Calculated properties

LiScPtSi [F-43m], -2% isotropic strain within the (001) plane by DSH → calculated bandgap 1.30 eV
BaAgCl6 [R-3m] by HSE06 → V/N 26.7 Å^3/atom